First-principles data

| Formula | Space group | System | Method | Remark | Result |
|---|---|---|---|---|---|
| rutile titanium(IV) oxide | - | H in an interstitial position next to H in an interstitial position, charge 0, spin 1, about C1 symmetry, nucleus: Ti with 6 O at 1.98 to 2.04 Å, with the most spin | HSE06 | hardly checked against measurements for such a metal; much of the isotropic part may be the PAW potential's error; the orbital term is left out, and may be large | ⁴⁷Ti isotropic hyperfine coupling constant 15.2 MHz |
| pristine m-WO3(001) | - | ordered monolayer of the carboxylic acid C19H38O2 (R-COOH → RCOO* + H*, R = octadecyl, H* on a surface anion), packing density 3.69 molecules/nm², 2 per supercell | r²SCAN+rVV10 on rev-vdW-DF2 geometries | this kind of calculation missed its lab check; such changes were mostly too negative; protons moved, so the layer isn't quite the equation's product | change in work function after coating, taken as the vacuum-level step with band bending neglected -1.95 eV |
| amorphous In-Ga-Zn-O (In:Ga:Zn = 3:1:2) | - | O atom (bonded to 3 In and 1 Zn; 3.60 Å from the defect) at an O vacancy (charge 0; the missing O was bonded to 2 In and 1 Ga; nearest metals In at 1.7 Å, In at 1.9 Å, Ga at 2.3 Å, In at 3.3 Å and In at 3.7 Å) | r2SCAN | such values missed their lab check; a learned potential made the glass; it may ionize in a larger cell | ¹⁷O quadrupolar coupling constant C_Q 3.62 MHz; η_Q 0.44 |
| HF-induced rupture of the Si–Si bond in the model silicon cluster Si(SiH3)2(OH)-SiH3 in water with HCl present | - | 1 M pre-complexed etchant, +3 explicit H2O, associative route | PBE0-D3(BJ)/SMD//B3LYP-D4 | this method missed its lab check | complexation free energy at 25 °C (reactant complex minus separated reactants) 12.5 kJ/mol; free energy of TS1 with respect to the isolated reactants at 25 °C (Si–F formation with 2 H transfers) 76.7 kJ/mol; free energy of the adduct intermediate relative to the isolated reactants at 25 °C 71.1 kJ/mol; ΔG(TS2) vs. separated reactants (Si–Si cleavage, 2 H transfers, 25 °C) 122.1 kJ/mol; ΔG(separated reactants → product complex) at 25 °C -64.1 kJ/mol |
| BH3 adsorption complex on Si0.5Ge0.5(100)-(2x1) at an hydrogen coverage of one atom per dimer atom | - | molecular adsorption, coverage 0.82 nm⁻² | HSE06-D3//r²SCAN+rVV10 | not checked against measurements; one random arrangement of the alloy | adsorption energy E_ads, with ½ E(B2H6) as the adsorbate reference 0.13 eV |
| OH-terminated disordered RuO2 layer on Ru(0001) at 3.8 OH/nm², modelling native ruthenium oxide | - | reaction Hf(NMe2)4 → C8H23HfN4* + H* (by C-H scission; Hf(NMe2)4 = tetrakis(dimethylamido)hafnium), 1.57 nm² surface unit cell | r²SCAN+rVV10 | one patch of a glass that a learned potential made | Bader charge of the reacting Ru atom at the transition state 1.20 e; Bader charge of the reacting C atom at the transition state 0.55 e; Bader charge of the reacting H atom at the transition state -0.07 e |
| bond scission of adsorbed CHC that gives C2* and H* on rhodium (111) | - | - | RPBE//rev-vdW-DF2 | - | reaction barrier measured from the adsorbed reactant 1.35 eV |
| the reaction HiPr-amd* → iPr-amd* + H* on Ni-terminated δ-Ni2Si(100) (axes b < a < c) | - | HiPr-amd: N,N'-diisopropylacetamidine, iPr-amd: N,N'-diisopropylacetamidinate | harmonic transition-state theory on rev-vdW-DF2 | this method missed its lab check on barriers | log10(k_f/s⁻¹) at 200 °C 3.3; log10(k_f/s⁻¹) at 300 °C 5.1; log10(k_f/s⁻¹) at 400 °C 6.4; log10 k_b (s⁻¹ per site, unit coverages) at 300 °C 3.8; reactive sticking coefficient at 300 °C (log10) 0.0 |
| tetragonal tin monophosphide | - | - | r2SCAN | not checked against measurements | Sn s contribution to the projected density of states at the Fermi level 24 %; Sn p-state weight in the summed PDOS at E_F 33 %; PDOS_Sn-d(E_F)/ΣPDOS(E_F) 1 %; P s contribution to the projected density of states at the Fermi level 6 %; P p-state weight in the summed PDOS at E_F 34 %; PDOS_P-d(E_F)/ΣPDOS(E_F) 2 % |
| tetragonal (P42/nmc) Hf0.5Zr0.5O2 with Al on 6.25% of the cation sites and compensating vacancies on 1.56% of the O sites | - | clamped to the polar phase's (001) plane at 0% biaxial strain, in its own lowest orientation, one quasi-random Hf15Zr15Al2O63 cell | LDA | the same calculation in r2SCAN+rVV10 missed its lab check; the tetragonal cell is distorted, and is tetragonal only on average | total energy relative to the ferroelectric orthorhombic (Pca2_1) film 9.5 meV per formula unit |
| W(110)/amorphous Al2O3/W(110) with an excess of 6.2 O atoms nm⁻² | - | Al atom (bonded to 4 O at 1.75 to 1.78 Å; 3.0 Å into the amorphous Al2O3 from the electrode's outer plane) in a stack | r2SCAN | one small model of the interface; the stack has a lower, rebuilt form | q_Bader(Al) in the ground state 2.58 e; change in the atom's electron count on creating its core hole, for bands within about 1 eV of the Fermi level 0.02 |
| interstitial O2 in amorphous In-Zn-O (In:Zn = 1:3) | - | charge 0, as a triplet O2 molecule, with O bonded to Zn at 2.23 Å, and O bonded to In at 2.48 Å | r2SCAN | a learned potential made the glass | O–O bond distance 1.232 Å; highest harmonic wavenumber of the defect with the host atoms frozen 1361 cm-1; average net Bader charge on that O -0.15 e |
| the reaction Al(C2H5)2Br* → Al(C2H5)2* + Br* on Al-terminated Al3Ta(110) | - | - | harmonic transition-state theory on r²SCAN+rVV10//rev-vdW-DF2 | the same calculation in rev-vdW-DF2 missed its lab check on barriers | log10(k_f/s⁻¹) at 200 °C 7.9; log10(k_f/s⁻¹) at 300 °C 8.7; log10(k_f/s⁻¹) at 400 °C 9.3; log10 k_b (s⁻¹ per site, unit coverages) at 300 °C 11.9; reactive sticking coefficient at 300 °C (log10) 0.0 |
| bilayer of a-Al2O3 on top of a-InGaZnO4 | - | O atom (bonded to 3 Al at 1.83 to 1.89 Å; 2.7 Å from the defect's centre; 1.3 Å into the amorphous Al2O3 from the interface) at Sn on Ga's site with added H (charge +2; 0.5 Å into the amorphous InGaZnO4 from the interface) in a stack | HSE06 | one small model of the interface; includes a wider rearrangement of the stack; atoms move off their sites | O IAO charge (ground state) -0.90 e |
| antimonselite (diantimony triselenide) | - | Sb-site C, 4c site, 5 selenium neighbours, average distance 2.84 Å, chemical potentials fixed at the pure-element values | rev-vdW-DF2 with HSE06 band edges | not checked against measurements | defect formation energy at mid-gap 3.57 eV; most stable charge state with the Fermi level at midgap 1 e |
| substitutional Mn on Rh sites at the RhAl(110)/O-terminated α-quartz SiO2(0001) coincidence interface | - | substituting on the most open Rh site, one solute atom per 1.25 nm², matched at 10:6 surface cells, rotated by 0°, SiO2 strained by 0.9% and -1.1% | r2SCAN | not checked against measurements; an idealized interface, with no sites tried inside the SiO2; the partner has distorted | solute segregation energy, referenced to a substitutional site in bulk RhAl (negative values favour segregation) -3.51 eV |
| dissociation AlCl* → Al* + Cl* on Al/Sc-terminated Al3Sc(111) | - | - | RPBE//rev-vdW-DF2 | this method puts whole depositions too far uphill | reaction energy E_rxn, non-interacting separate adsorbates 0.24 eV |
| lone Co adatom on an Sn-doped Co(0001) surface (1/4 of top-layer sites substituted) | - | - | transition-state theory on r²SCAN+rVV10 with RPBE's prefactor | not checked against measurements; the added element's arrangement is assumed | hop frequency per pathway in the easiest direction at 25 °C 16000 s⁻¹; hop frequency per pathway in the easiest direction at 100 °C 740000 s⁻¹; hop frequency per pathway in the easiest direction at 250 °C 5.6e+07 s⁻¹; hop frequency per pathway in the easiest direction at 400 °C 6.2e+08 s⁻¹ |
| reaction TiOI(g) + e⁻ → TiI⁺(g) + O⁻(g) + e⁻ | - | - | B2GP-PLYP-D3(BJ)//ωB97X-D3(BJ) | not checked against measurements | thermodynamic threshold (T = 0 K) 12.64 eV |
| V_O+H complex in a-GaZnO with Ga:Zn = 1:1 | - | averaged over sites | HISS + transition-state theory with r²SCAN prefactors | a learned potential made the glass; not checked against measurements | common logarithm of the jump frequency in s⁻¹ for the lowest-barrier H migration step among metal cations, charge state +1, at 100 °C -13.4; common logarithm of the jump frequency in s⁻¹ for the lowest-barrier H migration step among metal cations, charge state +1, at 250 °C -5.8; common logarithm of the jump frequency in s⁻¹ for the lowest-barrier H migration step among metal cations, charge state +1, at 400 °C -1.5 |
| α-cristobalite SiO2(101) slab with single (Q3) silanols at a coverage of 4.9 nm⁻² | - | N atom (in Cl3H3MoN2; bonded to H, N and Mo) of the adsorbed product of the step O-MoCl4* + N2H4 → O-MoCl3(NHNH2)* + HCl (earlier: MoCl5 binds at O-H and loses Cl as HCl), surface concentration Γ = 0.61 nm⁻² | PBEsol ΔSCF on r²SCAN+rVV10 geometries | not checked against measurements; the product may have lower forms | ΔE_B(N 1s) relative to N coordinated by 2 H and one N in N2H4 gas -0.23 eV |
| Rh substituting for Al at the Σ5 (310)[001] symmetric tilt grain boundary in RhAl with the CsCl structure | - | substituting on the most compressed Al site, one antisite atom per 0.84 nm² | r2SCAN | not checked against measurements | solute segregation energy, referenced to a substitutional site in bulk RhAl (negative values favour segregation) 0.41 eV |
| diamond(100) slab with F surface coverage of 7.9 atoms per square nanometre, built from the bare (2×1) surface with symmetric dimers | - | reaction HF(g) → F(surface) + 1/2 H2(g), surface unit cell of 1.01 nm² | HSE06//r²SCAN+rVV10 | r2SCAN+rVV10 missed its lab check on metals; r2SCAN+rVV10's magnetism here may be an artefact | mean energy of reaction for building up this coverage from zero -1.01 eV |
| polar orthorhombic Pca2₁ HfO2 with an O vacancy at the 180° domain wall on (100) | - | tetragonal mode in phase across the wall, in-register polar layers, 0 charge state, defect position (0.25, 0.25, 0.25) in nonpolar parent cell units, O site of coordination number 4, one defect every 51 Å² of wall | HSE06 on r²SCAN+rVV10 geometries | not checked against measurements | energy difference between the two domains (absolute value) 0.004 eV |
| m-zirconium(IV) oxide | - | O vacancy next to a Zr vacancy, lowest formation energy configuration for each q | HSE06 | not checked against measurements | relaxation volume for q = -3, E_F at the VBM 5.2 Å3; Ω_rel for q = -3 with E_F at the conduction-band minimum 6.9 Å3 |
| amorphous In-Ga-O with In:Ga = 1:1 | - | O atom (bonded to 3 Ga; 2.66 Å from the defect) at an O vacancy (charge +2; the missing O was bonded to 2 In and 1 Ga; nearest metals In at 2.2 Å, In at 2.4 Å, Ga at 2.8 Å, Ga at 3.1 Å and Ga at 3.4 Å) | HSE06 on r²SCAN geometries | such values missed their lab check; a learned potential made the glass; includes a lasting rearrangement of the glass | ¹⁷O quadrupolar coupling constant C_Q 4.70 MHz |
| amorphous In-Zn-O with In:Zn = 2:1 | - | O atom (bonded to 2 In and 1 Zn; 3.57 Å from the defect) at an O vacancy holding one H (charge +1; as H on metal; the missing O was bonded to 4 In; nearest metals In at 2.1 Å, In at 2.2 Å, In at 2.6 Å, In at 3.0 Å and In at 3.5 Å) | r2SCAN | such values missed their lab check; a learned potential made the glass | ¹⁷O quadrupolar coupling constant C_Q 5.22 MHz; η_Q 0.06 |
| amorphous Al2O3 (7.2 F nm⁻²) | - | reaction Al* + 3 F* + CH4(g) → Al vacancy + AlF2(CH3)(g) + HF(g) at a top Al atom (originally bonded to 2 O and 2 F), surface unit cell of 1.11 nm² | r²SCAN+rVV10 | this method missed its lab check on which materials etch; one patch of a glass that a learned potential made; the surface is metastable, as it has a lower form | energy change of the overall reaction per etched atom 5.09 eV |
| zinc blende aluminium arsenide | - | Ru in an interstitial position | r²SCAN with HSE06 band edges | a lower state may be missing | most positive thermodynamically stable charge state 2 e; minimum stable charge q_min 0.00 e |
| wurtzite GaN | P63mc | F on N's site next to interstitial H, charge +1, atom: N with 4 Ga at 1.91 to 1.97 Å, 3.3 Å from the defect | HSE06 ΔSCF on r²SCAN geometries | such values missed their lab check | change in nitrogen 1s binding energy from its perfect-crystal value 0.66 eV |
| bare Ru(0001) | - | reaction RuO4 → RuO3* + O* at a full inhibitor layer of CF3COOH (bound by CF3COOH → C2O2F3* + ½ H2; 6.3 per nm²), 1.57 nm² cell | rev-vdW-DF2//r²SCAN+rVV10 | not checked against measurements; the inhibitors move aside, over an unknown barrier | reaction energy before product desorption, relative to the separated reactants -2.03 eV |
| gas-phase reaction AlH2(NMe2) → AlH(NMe2) + H | - | - | r²SCAN-D4//PBE0-D3(BJ) | not checked against measurements | bond dissociation energy at 298 K (as an enthalpy) 341.4 kJ/mol |